With GGA-PBEsol, we obtain for TiV3Co8 (P-4m2) (on the lattice of TiV3Cr8) a net moment of 0.56 μB per atom. With SevenNet-l3i5 (machine-learned potential), we obtain for cadmium hafnate (#148) (pressurized to 6 GPa) a volume of 13.0 Å³ per atom. Calculations on TaVGe (#74) (uniaxial strain ∥ [100]: -0.8%) with GGA-PBEsol yield a volume of 14.7 Å³ per atom. With GGA-PBEsol, we obtain for KAgC<sub>2</sub>N<sub>2</sub> (#166) (-3% axial strain along [1-100] at fixed cross-section) (remark: doubtful) a mean electron mass of 0.78 electron masses. Calculations on Sn<sub>3</sub>Ge<sub>5</sub>Se<sub>8</sub> (#8) (Cm configuration, 75% heteroatomic pairs) with r2SCAN+rVV10 yield a volume of 25.0 Å³ per atom. With SevenNet-0+D3(BJ) (machine-learned potential), we obtain for InSb<sub>3</sub>S<sub>2</sub>Te<sub>4</sub> (#6) (under biaxial strain of +1% in the (001) plane) an energy relative to the unstrained cell of 0.805 meV/atom and a mean in-plane stress, positive in tension of 0.451 GPa. With SevenNet-0 (machine-learned potential), we obtain for LuCuBi<sub>2</sub> (#129) an energy of formation of -0.31 eV per atom. With r²SCAN, we obtain for Y<sub>2</sub>TaNbSn<sub>2</sub> (#115) (+4.5% shear deformation between [110] and [001]) a density of states within about 0.2 eV of the Fermi level of 0.970 states/eV per atom, an energy relative to the unstrained cell of 7.637 meV/atom and a shear stress of 2.284 GPa.